Formula; Space group; Theory; Energy of mixing from SrTlSCl and BaTlSCl in the R3m structure [meV/atom]
Tl3Sr2BaS3Cl3; Cm; sX-LDA; -1.453